DFT results

According to PET-OMAD-S (machine-learned potential), rock-salt LiH has a G_VRH of 37.63 GPa, a Young's modulus E in the Hill approximation of 84.60 GPa, an elastic constant C11 of 87.19 GPa, an elastic constant C12 of 12.69 GPa and an elastic constant C44 of 37.88 GPa. When LiH (Fm-3m) is measured, the shear modulus is 35 GPa (polycrystal, 298 K, 7Li isotope, ultrasound), the Young's modulus is 79.3 GPa (polycrystal, 298 K, 7Li isotope, Voigt average of single-crystal constants, ultrasound), the C11 is 66.8 GPa (single crystal, 298 K, 7Li isotope, adiabatic), the C12 is 15 GPa (single crystal, 298 K, natural Li isotopes, adiabatic) and the C44 is 46.37 GPa (B1, single crystal, 298 K).

According to DFT (PBE), AlScN2 (Pmmn, no. 59) has a calculated band gap of 0.88 eV.